Simulation summary

PBEsol predicts that TaWCo6 [P4/mmm] (-1.2% biaxial strain in the (001) plane) has an atomic volume of 11 A^3/atom.
PBEsol predicts that SnCdF4 [R-3m] has an atomic volume of 15 A^3/atom.
PBE predicts that Cu2CdSiO4 [P-3m1, no. 164] has an atomic volume of 12 A^3/atom.
PBE predicts that MgZn2O3 [P3m1, no. 156] has an atomic volume of 12 A^3/atom.
PBEsol gives ordered PbS0.5Se0.5 [R-3m, no. 166] an atomic volume of 27 A^3/atom.
PBE+U predicts that Ba3Fe2Si4O14 [C2] has an atomic volume of 14 A^3/atom.
PBE gives ordered Hf0.25Ti0.75O2 [P2/m, no. 10] ((001) plane strained biaxially by +1.2%) an atomic volume of 11 A^3/atom.
PET-OMat-S (machine-learned potential) predicts that BiPbGeTaO6 [F-43m, no. 216] has an atomic volume of 16 A^3/atom.